At the r2SCAN molecular dynamics level, the recoil ejection of F from the surface of initially clean Si(100)-p(2×2) (asymmetric dimers) with 3.4 HF/nm² added (single recoil event of 6.819 eV, outermost F knocked outward at 0° to the surface normal, 1 F-Si bond to the substrate, 1.18 nm² supercell at 0 K) shows a largest force drawing F back toward the surface of 3.95 eV/Å, an upward displacement of the F atom at maximum force of 0.53 Å, an emission angle with respect to the normal at the moment the fluorine escapes the surface of 18 °, a kinetic energy of the outgoing fluorine atom transverse to the surface normal as it comes free of 0.08 eV, a total kinetic energy of the slab atoms at the moment the F comes clear of 0.32 eV and a maximum atomic displacement in the slab as the F atom clears the surface of 0.44 Å.
At the r2SCAN molecular dynamics level, the recoil ejection of F from the surface of rearranged form of fluorinated β-Ga2O3(010), with terminal F and bridging F (kick along the outward normal to the F atom, which has 1 F-Ga bond to the surface and is outermost, 1.37 nm² cell at 0 K, one trajectory after a recoil of 5.731 eV) shows a largest force drawing F back toward the surface of 4.33 eV/Å, an upward displacement of the F atom at maximum force of 0.44 Å, an emission angle with respect to the normal at the moment the fluorine escapes the surface of 10 °, a kinetic energy of the outgoing fluorine atom transverse to the surface normal as it comes free of 0.01 eV, a total kinetic energy of the slab atoms at the moment the F comes clear of 0.14 eV and a maximum atomic displacement in the slab as the F atom clears the surface of 0.33 Å.